* NaLiHgTe2 (space group P-4m2, No. 115): WC calculated energy gap 0.3 eV
* InAl3P2As2 (space group Pmm2, No. 25), -0.8% uniaxial strain along [100]: HSE06@PBE calculated energy gap 1.7 eV
* InGa3TeSe3 (space group P3m1, No. 156), at 6 GPa: HSE06+D3(BJ) calculated energy gap 0.2 eV
* SrCaVO4 (space group I4mm, No. 107): HSE06 calculated energy gap 0.0 eV